First-principles data

compound  symmetry  method  result
Ta4WN5  No. 187  SevenNet-l3i5 (machine-learned potential)  elastic stiffness constant C44 133.3 GPa; polycrystalline Poisson's ratio ν (Hill average) 0.281; longitudinal sound velocity vl (polycrystalline) 5.756 km s⁻¹; polycrystalline transverse sound velocity 3.174 km s⁻¹; Debye temperature (elastic) 476.4 K
Mn7Pd  Im-3m  HSEsol  elastic stiffness constant C44 83.80 GPa; largest local spin magnetic moment μ_spin 4.282 μB; polycrystalline Poisson's ratio ν (Hill average) 0.267; longitudinal sound velocity vl (polycrystalline) 4.854 km s⁻¹; polycrystalline transverse sound velocity 2.738 km s⁻¹; Debye temperature (elastic) 357.5 K